Calculated properties

Compound  Case  Theory  Bader charge on Ni for defect charge state q = +1 [e]  Bader charge on Ni for defect charge state q = 0 [e]  Bader charge on Ni for defect charge state q = -2 [e]
cubic boron arsenide  Ni-on-B substitution (Ni_B)  r²SCAN  0.05  0.03  -0.11